| compound | symmetry | method | theoretical energy gap [eV] |
|---|---|---|---|
| Nowotny–Juza LiCdAs | - | GW (G₀W₀@r2SCAN) | 0.7 |
| KBaInAs2 | Ima2, no. 46 | an optimally tuned hybrid with spin-orbit coupling | 1.9 |